First-principles data

r2SCAN+rVV10 run on strontium silver indium antimonide (Sr2Ag3InSb4) (P-4m2) finished: σ_abs/V for a small spherical nanoparticle in water at λ = 400–700 nm = 14 μm²/μm³, σ_abs/V for a small spherical nanoparticle in water at λ = 700–1350 nm = 8.2 μm²/μm³
r2SCAN+rVV10 run on cesium yttrium neptunium sulfide (Cs2Y2NpS6) (C2/m) finished: b-axis hole effective mass = 3.5 m_0, hole effective mass along a = 9.5 m_0
r2SCAN run on La2Rh3AuSn4 intermetallic (P-4m2), tin-119 Mössbauer spectra finished: average isomer shift relative to CaSnO3 or SnO2 = 1.68 mm/s
r2SCAN run on La6Mg3N (R-3m) finished: Drude plasma frequency = 1.71 eV, Fermi velocity vF (rms) = 2.01 ×10⁵ m/s, bulk resistivity × electron mean free path = 36.2 ×10⁻¹⁶ Ω m², minimum plasma energy ħω_p = 1.62 eV, maximum plasma energy ħω_p = 1.76 eV, resistivity–mean free path product along the best axis = 34.5 ×10⁻¹⁶ Ω m²
r2SCAN run on FeH4N2O4P (Pccn) finished: electron density-of-states effective mass = 29 m_0, conduction band effective density of states Nc at room temperature = 3.8e+21 per cm³, energy separation to the next conduction band of the same spin = 0.00 eV, mh = 1.6 m_0, hole DOS mass mdh = 1.6 m_0, effective DOS Nv (T = 300 K) = 5.3e+19 per cm³
HSE06 run on C5H5BrN2 (P21/c) finished: computed energy band gap = 4.14 eV
r2SCAN+U run on Br6Cl2FeLi6 (I4/mmm) finished: formation enthalpy = -1.63 eV per atom
r2SCAN+rVV10 run on BCa3I3N2 (R32) finished: hole eff. mass (ab plane) = 21 m_0, mh* (∥ c) = 3.9 m_0
r2SCAN run on Pd2RhSn intermetallic (I-4m2) finished: bandwidth of hyperbolic dispersion = 0.00 eV, average interband ε₂ between 800 and 2500 nm = 32
r2SCAN run on palladium tin selenide (Pd3Sn2Se2) (R-3m) finished: atomic volume = 20.4 Å³/atom
r2SCAN run on calcium zinc aluminum oxide (Ca3ZnAl4O10) (Pca21) finished: electron effective mass me* along the a direction = 0.46 m_0, effective mass of electrons along the crystallographic b axis = 0.46 m_0, electron mass parallel to the c-axis = 0.47 m_0
HSE06 run on rubidium cadmium arsenide (RbCdAs) (P63/mmc) finished: computed smallest direct band-gap energy Eg,dir = 0.48 eV, bandgap calculated with spin–orbit coupling (SOC) = 0.38 eV, computed spin-orbit-corrected direct band-gap energy = 0.38 eV
r2SCAN+rVV10 shifted to the HSE06 gap run on Tl3ErSc2Te6 (C2/m) (remark: 4f levels left out) finished: computed absorption edge offset above Eg = 1.10 eV, threshold energy for direct absorption of 10 per micrometer = 2.29 eV, direct absorption coefficient at 589 nm = 2.1 per μm, maximum theoretical PV efficiency for a 0.5-micrometer-thick absorber (direct absorption only) = 8.2 %
r2SCAN+U run on C2MgO6V (R-3) finished: me* in the ab plane = 3.6 m_0, electron mass parallel to the c-axis = 4.7 m_0
r2SCAN run on CaPdAu5 (I-4m2) finished: bulk modulus B0 = 122 GPa
r2SCAN run on Y2Pd9Sn (P4/mmm) finished: modulus of elasticity in shear = 58.1 GPa, Young modulus = 154 GPa, Poisson ratio = 0.32, mass density = 10.3 g cm⁻³, K = 146 GPa, elastic anisotropy index Aᵁ = 0.36
r2SCAN+rVV10 run on aluminum thiophosphate (AlPS4) (C2/m) finished: mean net atomic charge of Al from Bader analysis = 2.36 e, mean net atomic charge of P from Bader analysis = 1.51 e, mean net atomic charge of S from Bader analysis = -0.97 e
r2SCAN run on Y3Mn2Sn7 (Cmmm) finished: PDOS(EF) of yttrium 4d orbitals per eV per atom of Y = 0.59, PDOS(EF) of manganese 3d orbitals per eV per atom of Mn = 0.89, PDOS(EF) of tin 5s orbitals per eV per atom of Sn = 0.061, PDOS(EF) of tin 5p orbitals per eV per atom of Sn = 0.32
r2SCAN+rVV10 run on cesium scandium indium bromide (CsScIn2Br6) (P21/c) finished: electron occupation of the 4p subshell per bromine atom = 5.4, occupied Br 4p band center relative to the valence band maximum = -2.72 eV
r2SCAN+rVV10 shifted to the HSE06 gap run on Na2DyTmSe4 (P2/m) finished: long-wavelength refractive index = 2.37, ion-clamped dielectric constant = 5.60, n at 589 nm = 2.52, long-wavelength birefringence = 0.132, double refraction for 589 nm light = 0.179, threshold energy for direct absorption of 1 per micrometer = 3.62 eV
r2SCAN run on Zr2FeAu intermetallic (P4/mmm) finished: Bader volume averaged over Zr sites = 15.0 Å3, Bader volume averaged over Fe sites = 18.6 Å3, Bader volume averaged over Au sites = 25.0 Å3
r2SCAN+rVV10 shifted to the HSE06 gap run on Na2Rb2STe (P4mm) finished: no(589 nm) = 2.05, refractive index along the c axis at 589 nm = 2.08
r2SCAN+U run on manganese platinum oxide (Mn2PtO6) (P321) finished: net magnetization = 0.00 μ_B/atom
r2SCAN run on calcium ruthenium gallium carbide (Ca2Ru2Ga2C) (C2/m) finished: ε1 at 633 nm = 1.5, optical dielectric constant (imaginary part, 633 nm) = 15